Computed values

Calculations on a C atom (bonded to 2 H and 2 C; one of 2 alike) of intact adsorbed BuOH on bare Ru(0001) surface (coverage = 0.99/nm2) with RPBE ΔSCF on r²SCAN+rVV10 geometries (remark: not checked against measurements) yield a core-level C 1s binding-energy shift (relative to C bonded to 2 H and 2 C in gaseous BuOH, 1.52 and 1.52 Å from its heavy neighbours, after adding the adsorbate-free surface's work function) of -0.88 eV.
Calculations on a C atom (in C12H31N4W; bonded to N and 3 C; one of 2 alike) of reacted W(NtBu)2(NMe2)2 (turned into C12H31N4W (with H from the slab, on O)) on α-quartz SiO₂(0001) with a geminal silanol surface concentration of 9.7 × 10¹⁴ cm⁻² (coverage = 0.70/nm2) with HSE06 ΔSCF on r²SCAN+rVV10 geometries (remark: not checked against measurements; other products may be lower) yield a core-level C 1s binding-energy shift (relative to C bonded to N and 3 C in gaseous W(NtBu)2(NMe2)2) of 0.29 eV.